Simulation summary

| Compound | System | Functional | Remark | Result |
|---|---|---|---|---|
| (2×1) Si(100) with one chlorine atom chemisorbed on each atom of the surface dimers | etch step Cl2(g) → Cl (on the site's neighbour Si) + Cl (on the site's own Si), with the surface's Si-Si (the named bond) parted (the first reaction of Cl2 near the Si-Si dimer bond of (*O)(*Si)(*SiCl)SiCl; O inserted in one of its back bonds), 1.18 nm² cell | r²SCAN+rVV10 | its k-points omit Γ, so the gap may be too wide | slab valence band maximum (VBM) including surface states, relative to vacuum, before reaction -6.27 eV; slab conduction band minimum (CBM) including surface states, relative to vacuum, before reaction -4.56 eV |
| (101) face of low cristobalite (SiO2) bearing 4.9 F atoms per nm² | etch step (*O)2SiF2 + CHF3(g) → (*O)SiF3 + *OCHF2 (CHF3 breaking the Si-O back bond; once the site has reacted with 1 HF), 1.63 nm² cell | r²SCAN+rVV10 | - | slab valence band maximum (VBM) including surface states, relative to vacuum, before reaction -9.26 eV; slab conduction band minimum (CBM) including surface states, relative to vacuum, before reaction -2.27 eV; transition-state shift in the cell's outward dipole moment, referenced to the surface before the step 0.29 e Å |
| amorphous Si3N4 with 4.3 NH2 and 4.3 NH per nm² | inhibitor layer of methanethiol (bound by MeSH + NH2* → CH3S* + NH3), 1.16 nm² cell, 0.9 molecules per nm² | r²SCAN+rVV10 | one patch of a glass that a learned potential made; the slab has a lower form; this layer may not form | HOMO level of the slab relative to vacuum -4.72 eV; E_LUMO of the slab relative to E_vac -0.84 eV |